beta-mercuric sulfide, Li-on-Hg substitution, optimal growth conditions for forming the defect by r2SCAN+rVV10 with HSE06 band edges => formation energy E_f of the defect with charge +1 for a Fermi level at the top of the valence band 0.71 eV, formation energy E_f of the defect with charge 0 for a Fermi level at the top of the valence band 0.70 eV, formation energy E_f of the defect with charge -1 for a Fermi level at the top of the valence band 0.74 eV
orthorhombic bismuth trisulfide, Zr-on-Bi substitution, 4c site (0.01, 0.25, 0.17), most favorable growth conditions for this defect by r2SCAN+rVV10 with HSE06 band edges (remark: further charges may be stable) => formation energy E_f of the defect with charge +2 for a Fermi level at the top of the valence band -1.25 eV, formation energy E_f of the defect with charge +1 for a Fermi level at the top of the valence band -0.93 eV, formation energy E_f of the defect with charge -1 for a Fermi level at the top of the valence band 2.91 eV
IrF3 (iridium(III) fluoride) (No. 167), Cu in an interstitial position, optimal growth conditions for forming the defect by r2SCAN with HSE06 band edges => formation energy E_f of the defect with charge +1 for a Fermi level at the top of the valence band 3.03 eV, formation energy E_f of the defect with charge 0 for a Fermi level at the top of the valence band 4.95 eV, formation energy E_f of the defect with charge -1 for a Fermi level at the top of the valence band 7.20 eV
Ag2GeTe2S (No. 36), Al-on-Ge substitution, optimal growth conditions for forming the defect by r2SCAN+rVV10 with HSE06 band edges => formation energy E_f of the defect with charge 0 for a Fermi level at the top of the valence band 0.97 eV, formation energy E_f of the defect with charge -1 for a Fermi level at the top of the valence band 1.02 eV
FeAsS (iron sulfarsenide) (No. 14), N-on-S substitution, optimal growth conditions for forming the defect by r2SCAN with HSE06 band edges (remark: further charges may be stable) => formation energy E_f of the defect with charge +2 for a Fermi level at the top of the valence band 1.85 eV, formation energy E_f of the defect with charge +1 for a Fermi level at the top of the valence band 2.35 eV, formation energy E_f of the defect with charge 0 for a Fermi level at the top of the valence band 2.90 eV, formation energy E_f of the defect with charge -1 for a Fermi level at the top of the valence band 3.66 eV
orthorhombic BiSbSe3 (Pnma), N on Se's site, site 4c at 0.21 0.25 0.3, in the growth that favours it most by r2SCAN+rVV10 with HSE06 band edges => formation energy E_f of the defect with charge +2 for a Fermi level at the top of the valence band 3.00 eV, formation energy E_f of the defect with charge +1 for a Fermi level at the top of the valence band 3.10 eV, formation energy E_f of the defect with charge -1 for a Fermi level at the top of the valence band 3.38 eV
chalcopyrite Ga0.5Al0.5N, Al-on-Ga antisite, optimal growth conditions for forming the defect by r2SCAN with HSE06 band edges => formation energy E_f of the defect with charge 0 for a Fermi level at the top of the valence band -0.01 eV
MgZn2N2 (P-3m1), Li on Mg's site, in equilibrium with the phases into which the crystal would decompose by r2SCAN with HSE06 band edges => formation energy E_f of the defect with charge 0 for a Fermi level at the top of the valence band 1.19 eV, formation energy E_f of the defect with charge -1 for a Fermi level at the top of the valence band 1.21 eV
YOF (Pnma), Zr on Y's site, in the growth that favours it most by r2SCAN with HSE06 band edges (remark: further charges may be stable) => formation energy E_f of the defect with charge +1 for a Fermi level at the top of the valence band -3.81 eV, formation energy E_f of the defect with charge 0 for a Fermi level at the top of the valence band 1.51 eV
ordered Ba0.5Ca0.5O (No. 62), Li-on-Ca substitution, optimal growth conditions for forming the defect by r2SCAN with HSE06 band edges (remark: further charges may be stable) => formation energy E_f of the defect with charge +1 for a Fermi level at the top of the valence band 1.08 eV, formation energy E_f of the defect with charge 0 for a Fermi level at the top of the valence band 0.99 eV, formation energy E_f of the defect with charge -1 for a Fermi level at the top of the valence band 1.85 eV
Cu2Al2TeSe3 (C2), Te on Se's site, site 4c at 0.25 0.26 0.75, in the growth that favours it most by r2SCAN with HSE06 band edges => formation energy E_f of the defect with charge 0 for a Fermi level at the top of the valence band 0.07 eV
AgZnGaS3 (No. 8), Sr-on-Ag substitution, optimal growth conditions for forming the defect by r2SCAN with HSE06 band edges => formation energy E_f of the defect with charge +1 for a Fermi level at the top of the valence band 0.76 eV, formation energy E_f of the defect with charge 0 for a Fermi level at the top of the valence band 2.66 eV, formation energy E_f of the defect with charge -1 for a Fermi level at the top of the valence band 5.13 eV
MgP2 (No. 96), S-on-P substitution, Wyckoff position 8b at (0.02, 0.02, 0.63), most favourable chemical potential limit for the defect by r2SCAN with HSE06 band edges => formation energy E_f of the defect with charge +1 for a Fermi level at the top of the valence band 0.96 eV, formation energy E_f of the defect with charge 0 for a Fermi level at the top of the valence band 2.35 eV, formation energy E_f of the defect with charge -1 for a Fermi level at the top of the valence band 3.82 eV
HgZn2S3 (No. 43), H in an interstitial position, optimal growth conditions for forming the defect by r2SCAN with HSE06 band edges (remark: further charges may be stable) => formation energy E_f of the defect with charge +1 for a Fermi level at the top of the valence band 0.12 eV, formation energy E_f of the defect with charge -1 for a Fermi level at the top of the valence band 4.25 eV
Mg2AsN3 (No. 36), Mg-site vacancy, at the chemical potentials of the host's decomposition phases by r2SCAN with HSE06 band edges (remark: further charges may be stable) => formation energy E_f of the defect with charge 0 for a Fermi level at the top of the valence band 4.81 eV, formation energy E_f of the defect with charge -1 for a Fermi level at the top of the valence band 6.57 eV, formation energy E_f of the defect with charge -2 for a Fermi level at the top of the valence band 8.43 eV
BaGa2As2 (No. 14), N-on-As substitution, 4e site at (0.29, 0.11, 0.97), most favorable growth conditions for the defect by r2SCAN+rVV10 with HSE06 band edges (remark: further charges may be stable) => formation energy E_f of the defect with charge 0 for a Fermi level at the top of the valence band 1.50 eV, formation energy E_f of the defect with charge -1 for a Fermi level at the top of the valence band 2.99 eV, formation energy E_f of the defect with charge -2 for a Fermi level at the top of the valence band 4.32 eV, formation energy E_f of the defect with charge -3 for a Fermi level at the top of the valence band 6.52 eV, formation energy E_f of the defect with charge -4 for a Fermi level at the top of the valence band 7.97 eV